Calculations on gaseous TaCl4(OMe) (name: tetrachloro(methoxo)tantalum) with G0W0@ωB97X-D3(BJ)//ωB97X-D3(BJ) (remark: not checked against measurements) yield a binding energy of occupied level 7, counted from the highest, with levels of like energy grouped of 13.6 eV, a binding energy of occupied level 8, counted from the highest, with levels of like energy grouped of 13.8 eV, a binding energy of occupied level 9, counted from the highest, with levels of like energy grouped of 14.4 eV, a binding energy of occupied level 10, counted from the highest, with levels of like energy grouped of 16.6 eV, a binding energy of occupied level 11, counted from the highest, with levels of like energy grouped of 17.2 eV and a binding energy of occupied level 12, counted from the highest, with levels of like energy grouped of 23.1 eV.